Formula  Symmetry  Case  Functional  Surface formation energy [J m-2]
osmium digermanide  C2/m  (110) slab  r²SCAN  1.41